Simulation summary

When P substituting for In near the interface of Al2O3 with In-terminated InP(001) (8.6 Å into the InP from interface 2, the lower cation-terminated (001) face of InP against Al2O3, at a site bonded to 4 P) is calculated with TASK (remark: one site in one model; the same calculation in HSE06 missed its lab check), the defect transition level (+1/0) above EV of InP is 0.80 eV and the defect transition level (0/-1) above EV of InP is 1.75 eV.